- VCuGaAl (space group Pmmm): r2SCAN V 3d partial density of states at the Fermi level per eV per V atom 0.85, Cu 3d partial density of states at the Fermi level per eV per Cu atom 0.062, Ga 4s partial density of states at the Fermi level per eV per Ga atom 0.005, Ga 4p partial density of states at the Fermi level per eV per Ga atom 0.089, Al 3p partial density of states at the Fermi level per eV per Al atom 0.064
- Ag4Sb3Te8 (space group C2/m): r2SCAN+rVV10 shortest Ag–Te distance 2.74 Å, shortest Sb–Te distance 2.97 Å
- La4Cu3Sb8 (space group I-42m): r2SCAN+rVV10 color coordinate L* 71, a* 0.00, b* (CIELAB color) -1, CIE 1976 a,b chroma 1
- tetragonal BaGa2Sn2 (space group I4/mmm): r2SCAN density of states at the Fermi level 0.35 per eV per atom
- Y2TiAu3Al4 (space group P-4m2): r2SCAN density of states at the Fermi level 0.45 per eV per atom
- BaAuGe3 (space group I4mm): r2SCAN Ge 4p orbital occupancy per atom 2.9, centroid of the occupied Ge 4p PDOS (EF = 0) -3.33 eV
- monoclinic Sb4O6I (space group C2/m): r2SCAN+rVV10 (remark: elastically unstable) elastic constant C44 0.4 GPa, elastic constant C55 19.4 GPa, elastic constant C66 7.7 GPa, elastic constant C15 2.1 GPa, elastic constant C25 5.3 GPa, elastic constant C35 10.0 GPa
- Sr2Ni4SnSb3 (space group P-4m2): r2SCAN D_calc 7.23 g/cc
- monoclinic TlIn2WF8 (space group C2/m): r2SCAN+U average volume per atom 18.0 Å³ per atom
- monoclinic SrScBS4 (space group P21/m): r2SCAN average Sr Bader charge 1.57 e, average Sc Bader charge 1.88 e, average B Bader charge 1.65 e, average S Bader charge -1.28 e
- orthorhombic LaPd3Al2 (space group Cmcm): r2SCAN La-site Vzz 5.49 ×10²¹ V/m², ηQ(La) 0.76, La quadrupolar coupling magnitude 27.4 MHz, highest nuclear quadrupole resonance frequency of lanthanum 5.50 MHz, Al-site Vzz 0.89 ×10²¹ V/m², ηQ(Al) 0.92
- tetragonal YbFe2P2 (space group I4/mmm): r2SCAN absorptive part ε2 of the interband dielectric function averaged from 800 to 2500 nm 27